Computed values

elementary step CH3C* + * → CH2C* + H* on Mo5Si3(110) with Si termination | harmonic transition-state theory on RPBE//rev-vdW-DF2 | log10 of the forward rate coefficient in s⁻¹ at 200 °C 6.8 | log10 of the forward rate coefficient in s⁻¹ at 300 °C 7.8 | log10 of the forward rate coefficient in s⁻¹ at 400 °C 8.4 | log10 of the reverse rate constant in s⁻¹ at 300 °C, per site at unit coverages 8.4
amorphous In-Ga-Zn-O (In:Ga:Zn = 1:1:4), In atom (bonded to 5 O; 3.86 Å from the defect) at interstitial H (charge +1; as a hydroxyl; nearest metals Zn at 2.3 Å, Ga at 2.5 Å, Zn at 2.5 Å, In at 2.6 Å and Zn at 2.9 Å) | r2SCAN (remark: not checked against measurements; a learned potential made the glass; includes a lasting rearrangement of the glass; without the cell's charged background, about 0.2 eV higher per unit of positive charge; with the core hole its sign may differ) | initial-state contribution to the In 1s binding energy shift from the average over In atoms in the defect-free film 0.36 eV | defect-induced initial-state shift in the In 1s binding energy of the same atom 0.09 eV